DFT results

Task: estimate the r2SCAN+rVV10 result for orthorhombic CsK$_2$BS$_3$ (Pmmn, #59).
Answer: formation energy from the elements -1.21 eV per atom

Q: What does r2SCAN give for orthorhombic ordered Ba$_{1.5}$Sr$_{1.5}$Ag$_2$ (Amm2, #38)?
A: The mean Ba Bader volume is 34.4 Å³, the mean Sr Bader volume is 33.1 Å³ and the mean Ag Bader volume is 43.3 Å³.

Q: What does r2SCAN give for Ba2Ca2Mg (I4/mmm)?
A: The N(E$_F$) is 0.83 per eV per atom.

Task: estimate the r2SCAN+rVV10 result for monoclinic radium gallium bromide RaGa$_2$Br$_8$ (C2/m, #12).
Answer: calculated bandgap 3.55 eV

Q: What does r2SCAN give for hexagonal Sc$_2$Ni$_7$ intermetallic (P6$_3$/mmc, #194)?
A: The formation energy from the elements is -0.36 eV per atom.

Task: estimate the r2SCAN result for RbCa2ReN4 (Pmn21).
Answer: calculated minimum vertical gap between the valence and conduction bands 3.30 eV and calculated E$_{gap}$ with SO coupling 3.20 eV

Q: What does r2SCAN give for orthorhombic CaHfNi$_{10}$ intermetallic (Pmmm, #47)?
A: The average QTAIM charge of Ca is 1.35 e, the average QTAIM charge of Hf is 1.82 e and the average QTAIM charge of Ni is -0.32 e.

Q: What does r2SCAN+rVV10 give for Ba2Cd2As2O (P63/mmc)?
A: The in-plane (ab) hole effective mass is 0.29 m₀ and the effective hole mass along the crystallographic c axis is 1.7 m₀.